DFT results

crystal  case  method  remark  result
polar orthorhombic (Pca21) HfO2 with In on 6.25% of the cation sites and compensating vacancies on 1.56% of the O sites  stress-free, one quasi-random Hf30In2O63 cell, single domain, axis 1 the long one and 3 along the polarization as counted from fluorite  HSE06  not checked against measurements  C11 365 GPa; C22 408 GPa; C33 411 GPa; C23 134 GPa; C13 108 GPa; C12 143 GPa
Se-doped wurtzite Zn$_{0.67}$Mg$_{0.33}$O (8.33% anion substitution)  single-domain, fully relaxed Zn$_{32}$Mg$_{16}$O$_{44}$Se$_{4}$ supercell, one special quasi-random structure  LDA  not checked against measurements  C11 195 GPa; C12 114 GPa; C13 103 GPa; C33 196 GPa; C44 40 GPa
indium-doped wurtzite GaN (50% of cation sites)  single-domain, fully relaxed Ga$_{24}$In$_{24}$N$_{48}$ supercell, one special quasi-random structure  r2SCAN+rVV10  not checked against measurements  C11 279 GPa; C12 125 GPa; C13 100 GPa; C33 296 GPa; C44 68 GPa
gadolinium-doped wurtzite AlN (8.33% of cation sites)  (0001)-oriented film at +2% biaxial strain, single Al$_{44}$Gd$_{4}$N$_{48}$ special quasirandom structure, monodomain  PBEsol  not checked against measurements  C11 304 GPa; C12 113 GPa; C13 109 GPa; C33 261 GPa; C44 106 GPa
gallium-doped wurtzite Al$_{0.75}$Sc$_{0.25}$N (8.33% of cation sites)  (0001)-oriented film at -3% biaxial strain, single Al$_{32}$Sc$_{12}$Ga$_{4}$N$_{48}$ special quasirandom structure, monodomain  r2SCAN+rVV10  not checked against measurements  C11 362 GPa; C12 176 GPa; C13 136 GPa; C33 335 GPa; C44 82 GPa
Mg-Hf co-doped wurtzite AlN with 16.7% Mg and 16.7% Hf on the cation sites  (0001)-oriented film at -2% biaxial strain, single Al$_{32}$Mg$_{8}$Hf$_{8}$N$_{48}$ special quasirandom structure, monodomain  PBEsol  not checked against measurements  C11 310 GPa; C12 150 GPa; C13 121 GPa; C33 262 GPa; C44 79 GPa
o-HfO$_{2}$ (Pca2₁, polar)  (101) film, equibiaxial strain +3%, single domain, long axis labelled 1, polarization axis labelled 3 with its sense taken from the fluorite parent  r²SCAN  not checked against measurements  C11 115 GPa; C22 341 GPa; C33 349 GPa; C23 68 GPa; C13 -8 GPa; C12 -12 GPa
yttrium-doped wurtzite Al$_{0.75}$Sc$_{0.25}$N (8.33% of cation sites)  (0001)-oriented film at 0% biaxial strain, single Al$_{32}$Sc$_{12}$Y$_{4}$N$_{48}$ special quasirandom structure, monodomain  r²SCAN  not checked against measurements  C11 292 GPa; C12 146 GPa; C13 126 GPa; C33 225 GPa; C44 96 GPa
polar orthorhombic (Pca21) HfO$_{2}$ with La on 6.25% of the cation sites and compensating vacancies on 1.56% of the O sites  (001)-oriented film, ε = +1% (biaxial), one Hf$_{30}$La$_{2}$O$_{63}$ special quasirandom structure, monodomain, x1 along the long cell axis, x3 along P referenced to fluorite  r2SCAN+rVV10  not checked against measurements  C11 315 GPa; C22 366 GPa; C33 361 GPa; C23 117 GPa; C13 93 GPa; C12 113 GPa
polar o-HfO$_{2}$ with 6.25% of the cations replaced by Sr, placed by filling adjacent cation planes normal to its b axis in turn, and 3.12% of the O sites vacant for compensation  cell and ions relaxed to zero stress, Hf$_{30}$Sr$_{2}$O$_{62}$ cell, single-domain state, 1 along the long axis, 3 along P measured from the fluorite phase  r2SCAN+rVV10  not checked against measurements  C11 343 GPa; C22 365 GPa; C33 383 GPa; C23 126 GPa; C13 105 GPa; C12 133 GPa
hexagonal wurtzite GaN  monodomain (0001) layer at a biaxial strain of -1%  LDA  not checked against measurements  C11 384 GPa; C12 154 GPa; C13 106 GPa; C33 431 GPa; C44 95 GPa
polar orthorhombic (Pca21) ZrO2 with Co on 9.38% of the cation sites and compensating vacancies on 4.69% of the O sites  stress-free, one quasi-random Zr29Co3O61 cell, single domain, axis 1 the long one and 3 along the polarization as counted from fluorite  r2SCAN+rVV10  not checked against measurements  C11 322 GPa; C22 350 GPa; C33 354 GPa; C23 136 GPa; C13 118 GPa; C12 142 GPa